DFT results

Formula; Symmetry; Method; Result
SrAg3Ga; I4mm; DFT (r2SCAN); "absorption cross section per unit volume of a small sphere in water from 400 to 700 nm 28 μm²/μm³; absorption cross section per unit volume of a small sphere in water from 700 to 1350 nm 4.1 μm²/μm³"
C12H12O4; C2/m; r2SCAN+rVV10; "2p orbital population per C atom (occupied states) 2.6; C 2p-band center vs. VBM (occupied states) -4.05 eV; 1s orbital population per H atom (occupied states) 0.7; H 1s-band center vs. VBM (occupied states) -5.26 eV; 2p orbital population per O atom (occupied states) 4.4; O 2p-band center vs. VBM (occupied states) -3.36 eV"